Rb$_{4}$IrAuC$_{4}$ (P$\bar{3}$m1); MACE-MPA-0 (machine-learned potential); bulk modulus: 36 GPa